First-principles data

Within HSE06, the Au_Si defect in α-quartz silicon dioxide [P3221] (charge 0, spin 1/2, about C1 symmetry, nucleus: O with 2 Si at 1.61 to 1.62 Å, 6.05 Å from the atom with the most spin) is found to have an oxygen-17 hyperfine interaction tensor eigenvalue closest to zero of 4.76 MHz, a ¹⁷O principal hyperfine coupling constant (middle by magnitude) of 4.80 MHz, a largest-magnitude principal value of the ¹⁷O hyperfine tensor of -10.8 MHz and a core correction A_1c to the ¹⁷O Fermi-contact hyperfine coupling of 4.23 MHz.
The Mg_Al defect in α-aluminium oxide [R-3c] (charge +1, spin 1, about C1 symmetry, nucleus: O with 3 Al at 1.86 to 2.04 Å, 6.18 Å from the atom with the most spin) was studied in HSE06, where its oxygen-17 hyperfine interaction tensor eigenvalue closest to zero equals 29.6 MHz, its ¹⁷O principal hyperfine coupling constant (middle by magnitude) equals 29.9 MHz, its largest-magnitude principal value of the ¹⁷O hyperfine tensor equals -127 MHz and its core correction A_1c to the ¹⁷O Fermi-contact hyperfine coupling equals 44.1 MHz.
Within HSE06, the W_Hf defect in monoclinic hafnium dioxide (charge 0, spin 1, about C1 symmetry, nucleus: O with 2 Hf at 2.04 to 2.11 Å and 1 W at 2.06 Å, 2.06 Å from the atom with the most spin) is found to have an oxygen-17 hyperfine interaction tensor eigenvalue closest to zero of 2.90 MHz, a ¹⁷O principal hyperfine coupling constant (middle by magnitude) of -4.10 MHz, a largest-magnitude principal value of the ¹⁷O hyperfine tensor of 7.71 MHz and a core correction A_1c to the ¹⁷O Fermi-contact hyperfine coupling of 2.58 MHz.